| compound | space group | method | result |
|---|---|---|---|
| YScPt2Sb2 | Pm | r2SCAN | average Y Bader charge 1.75 e; average Sc Bader charge 1.66 e; average Pt Bader charge -1.54 e; average Sb Bader charge -0.17 e |
| ZrNiP2 | P4/nmm | r2SCAN | density of states at the Fermi energy 0.25 per eV per atom |
| RhPtIn<sub>2</sub> | P4/mmm, No. 123 | r2SCAN | Pt 5d projected DOS at the Fermi level (states/eV per Pt atom) 0.21; Rh 4d projected DOS at the Fermi level (states/eV per Rh atom) 0.63; In 5s projected DOS at the Fermi level (states/eV per In atom) 0.043; In 5p projected DOS at the Fermi level (states/eV per In atom) 0.22 |
| Ni<sub>3</sub>Pt | I4/mmm, No. 139 | r2SCAN | B<sub>0</sub> 223 GPa |
| Fr<sub>3</sub>NaBr<sub>4</sub> | Cmmm, No. 65 | r2SCAN+rVV10 | conduction-band density-of-states effective mass 0.35 mₑ; N<sub>C</sub> (300 K) 5.3e+18 cm^-3; energy separation to the next conduction band 1.10 eV; m<sub>h</sub>* 1.8 mₑ; m<sub>dh</sub>* 7.5 mₑ; effective valence band density of states (300 K) 5.2e+20 cm^-3 |
| LaMgAuGa2 | Imm2 | r2SCAN | maximum ρλ over the transport axes 19.8 ×10⁻¹⁶ Ω m² |
| Co<sub>2</sub>Ir<sub>3</sub> | R-3m, No. 166 | r2SCAN | average interband contribution to Im(ε) in the 800–2500 nm range 84 |
| Ti<sub>2</sub>TaPd<sub>8</sub> | C2/m, No. 12 | r2SCAN | maximum ρλ over the transport axes 31.1 ×10⁻¹⁶ Ω m² |
| CaSnI<sub>4</sub> | P2/m, No. 10 | r2SCAN+rVV10 | formation enthalpy -1.2 eV/atom |
| TiGeSe6 | C2/m | r2SCAN+rVV10 | energy separation ΔE to the next valence band 0.04 eV |
| Mg<sub>3</sub>PtAg<sub>2</sub> | P-3m1, No. 164 | r2SCAN | 400–700 nm absorption cross section per volume of a sphere in water in the small-particle limit 19 μm²/μm³; 700–1350 nm absorption cross section per volume of a sphere in water in the small-particle limit 2.0 μm²/μm³ |
| Sc6Sn2Ge | P-62m | r2SCAN | spontaneous magnetization 0.34 T; spin polarization ratio at the Fermi level 49 % |